compound & space group & functional & remark & result \\
\hline
AgPSe & Pnma & r2SCAN+SOC & The undoped crystal's own electrons and holes change the coefficient by 10 μV/K or more up to 10²⁰ per cm³ at 300 K, up to 10²⁰ at 600 K and up to 10²¹ at 900 K, and the second set's often at heavier doping and lower temperature too. Those values, of which some even have their sign reversed, hang on the overlap, and on giving electrons and holes the same relaxation time. r2SCAN can close a real gap & S$_c$ (undoped, 300 K) 9 μV K⁻¹ \\
monoclinic Cu$_2$ZrSe$_3$ & C2/m & r2SCAN+SOC & The undoped crystal's own electrons and holes change the coefficient by 10 μV/K or more up to 10¹⁸ per cm³ at 600 K and up to 10¹⁹ at 900 K, and the second set's often at heavier doping and lower temperature too. Those values, of which some even have their sign reversed, hang on the gap, and on giving electrons and holes the same relaxation time. r2SCAN usually makes a gap too narrow & 600 K undoped thermopower along the axis of third-highest σ 132 μV K⁻¹; 900 K undoped thermopower along the axis of third-highest σ 123 μV K⁻¹ \\
rhombohedral CdIn$_4$P$_4$Se & R3m & HSE06+SOC & - & Seebeck coefficient α at 600 K without doping -812 μV K⁻¹ \\
alpha-V$_2$O$_5$ & - & r2SCAN+SOC & - & Seebeck coefficient α at 900 K without doping 243 μV K⁻¹ \\